Calculations on SiGe (space group P-6m2) (+0.5% biaxial strain in the (0001) plane) with PBEsol yield an energy relative to the unstrained cell of 0.655 meV/atom and a mean in-plane stress, positive in tension of 0.995 GPa.